Calculated properties

Crystal	Symmetry	Case	Functional	Remark	Result
W3Si2	P4/mbm	(001)-plane biaxial strain: -1%	DFT (PBEsol)	-	cell volume per atom 14 A^3/atom
MnFe2MgN	P4/mmm	-	DFT (PBEsol)	-	mL (most magnetic element) 0.033 μB; Poisson's ratio (Hill) 0.269; longitudinal wave velocity of the polycrystalline aggregate 7.329 km s⁻¹; shear sound speed (polycrystalline) 4.118 km s⁻¹; Debye temperature (elastic) 619.1 K
Y3HfO	Pm-3m	-	LAK	-	heat of formation -1.1 eV per atom
C10H12Cl2AuN4O2	P-1	-	rVV10	-	cell volume per atom 10 A^3/atom
PbPtO3	Cmcm	lattice parameters set to BaPtO3 values	r2SCAN meta-GGA	-	shear sound speed (polycrystalline) 1.950 km s⁻¹; Debye temperature (elastic) 269.8 K
TlCdCrCl6	P312	-	SevenNet-0 (machine-learned potential)	without LO-TO splitting	maximum zone-center phonon frequency (no LO-TO splitting) 309 cm^-1
Re3Se2Te4	P-6m2	-	vdW-DF2	-	N(E) within ~0.2 eV of EF 0.963 states/eV per atom; spin polarization near the Fermi level 15.51 %; largest on-site spin moment 0.512 μB
AuHg4	I4/m	-	DFT (PBEsol)	doubtful: it relaxed to a cell whose proportions differ from the given one's by over 8%; without LO-TO splitting	maximum zone-center phonon frequency (no LO-TO splitting) 109 cm^-1
NbCrMo6	P4/mmm	-	PET-OMat-S (machine-learned potential)	-	cell volume per atom 16 A^3/atom
FePdMn2N	P4/mmm	-	MACE-MPA-0 (machine-learned potential)	-	compression modulus 143 GPa
Fe3Ir4Si	I4/mmm	-	optB86b-vdW	not the ground state	N(E) within ~0.2 eV of EF 1.134 states/eV per atom; spin polarization near the Fermi level -30.65 %; largest on-site spin moment 2.586 μB
TaW3Se8	Pmm2	-	rev-vdW-DF2	-	N(E) within ~0.4 eV of EF 0.312 states/eV per atom